{"compound": "4H-silicon carbide(10-10) surface", "system": "8.0 Å film, hydrogen-capped", "method": "PBE0@PBE", "ionisation energy [eV]": 6.01}
{"compound": "rhombohedral ordered In0.5Ga0.5Te(11-20) surface", "space_group": "R-3m", "system": "4.2 Å film", "method": "PBE", "ionisation energy [eV]": 5.14}
{"compound": "monoclinic arsenic tritelluride", "space_group": "C2/m", "system": "2D sheet, 2 layers", "method": "PBEsol+D3", "ionisation energy [eV]": 4.76}
{"compound": "monoclinic ordered GeAs0.5P0.5", "space_group": "Cm", "system": "2D sheet, 1 layer", "method": "LDA", "remark": "doubtful", "ionisation energy [eV]": 5.49}
{"compound": "hexagonal KCaCO3F(11-20) surface", "space_group": "P-6m2", "system": "12.9 Å film", "method": "vdW-DF2", "ionisation energy [eV]": 5.92}
{"compound": "monoclinic ordered Sc0.75In0.25N(010) surface", "space_group": "C2/m", "system": "8.1 Å film", "method": "PBE", "ionisation energy [eV]": 3.77}
{"compound": "orthorhombic ordered Sn0.5Si0.5O2(110) surface", "space_group": "C2221", "system": "5.3 Å film", "method": "PBE", "ionisation energy [eV]": 8.22}
{"compound": "Ga2TeSe", "space_group": "P3m1", "system": "sheet, 2 layers", "method": "PBE+D3(BJ)", "remark": "doubtful", "ionisation energy [eV]": 4.83}